{"formula": "BaSi2 (barium silicide)", "sg": "P6/mmm", "xc": "r2SCAN+SOC", "mean density of states in a window of roughly ±0.4 eV centred on EF [states/eV per atom]": 0.527}
{"formula": "PdNi5 intermetallic", "sg": "P-3m1", "case": "(10-10) slab, slab thickness = 6.6 Å", "xc": "r2SCAN+rVV10", "net magnetization [μB/atom]": 0.70}